Simulation summary

Calculations on LaAg2Al2 (I4/mmm, tetragonal) with DFT (r2SCAN) yield an average volume per atom of 21.5 Å³/atom.
With r2SCAN+D4, we obtain for In2Ga2Se5Te (Cm) an average volume per atom of 27.0 Å³/atom.
Calculations on In2NSb (Pmc21) with DFT-PBEsol yield an average volume per atom of 23.5 Å³/atom.
With r2SCAN-L, we obtain for SrNi2Zn3 (P6/mmm, hexagonal) an average volume per atom of 16.6 Å³/atom.
With Stillinger-Weber (force field), we obtain for Hg2Zn3SeS2Te2 (Cm, monoclinic) an average volume per atom of 25.8 Å³/atom.
With DFT-PBEsol, we obtain for La3PtTe2 (I4/mmm, tetragonal) an average volume per atom of 30.9 Å³/atom.
With DFT-PBEsol, we obtain for Sc4ZrNi5 (P4/mmm, tetragonal) an average volume per atom of 15.4 Å³/atom.
Calculations on Y3Sc7 (C2/m, monoclinic) with PET-MAD-S 1.6 (machine-learned potential) yield an average volume per atom of 27.5 Å³/atom.